DFT results

Q: What does HSE06 hybrid DFT give for a (101̄0)-cut slab of Be₂Re (approximately 11 Å thick, with Ga on the outermost Be sites)?
A: The E_vac − EF is 4.4 eV.

Task: estimate the HSE06 hybrid DFT result for orthorhombic AgInPtO₄ [Imma, #74].
Answer: calculated largest eigenvalue gap in the neighborhood of the Fermi level 1.982 eV and calculated E_LUMO − E_HOMO 1.982 eV

Task: estimate the DFT-LDA result for monoclinic CsRbK₄Br₆ [C2/m, #12].
Answer: mean atomic volume 34 Å^3/atom

Task: estimate the HSE06 hybrid DFT result for a (100)-cut slab of Au₂Cu₈Ge (≈13-Å-thick layer, indices in the ordered crystal's lattice basis).
Answer: calculated bandgap energy 0.0 eV

Task: estimate the DFT (PBEsol) result for monoclinic Sr₂ZnGeN [P2₁/m, #11].
Answer: density of states within about 0.2 eV of the Fermi energy 0.519 states/eV per atom, Voigt–Reuss–Hill shear modulus 27.16 GPa, Hill Young's modulus EH 69.22 GPa, Poisson's ratio from the Hill-averaged bulk and shear moduli 0.274, polycrystalline longitudinal elastic wave velocity vl 4.262 km/s and vt (polycrystal) 2.377 km/s

Q: What does r2SCAN meta-GGA give for the (10-10) surface of Rh2In2Sn [P-3m1] (7.7 Å film)?
A: The specific surface energy is 1.4 J m⁻².

Q: What does LDA+U give for the (001) surface of α-silver vanadium trioxide (5.3 Å thick layer) (remark: doubtful: it includes the strain energy of another functional's geometry)?
A: The specific surface energy is 0.6 J m⁻².

Q: What does r2SCAN+rVV10 give for the (010) surface of PbN3Br [Pnma] (6.3 Å film)?
A: The VBM depth below vacuum is 6.1 eV.

Q: What does HISS+SOC give for the (110) surface of NaLi2Sb [Fm-3m] (12.0 Å film)?
A: The calculated bandgap energy is 1.3 eV.

Task: estimate the r2SCAN meta-GGA result for the (110) surface of cubic CsNa₂Bi [Fm3̄m, #225] (11.5 Å thick layer).
Answer: CBM depth below vacuum 1.9 eV

Q: What does AM05 give for an indium atom occupying a cadmium lattice site in monoclinic NaTlCdTe₂ [C2/m, #12] (1/6 substitution)?
A: The calculated largest eigenvalue gap in the neighborhood of the Fermi level is 0.370 eV and the calculated E_LUMO − E_HOMO is 0.000 eV.

Task: estimate the HSE06 hybrid DFT result for the (110) surface of tetragonal Co₅Ga₄Ge [P4/mmm, #123] (8.0 Å thick layer).
Answer: calculated bandgap energy 0.0 eV